DFT results

Calculations on A15 Nb3Si (Pm-3n) with rev-vdW-DF2 yield an average DOS within approximately ±0.2 eV of the Fermi level of 1.372 states/eV per atom.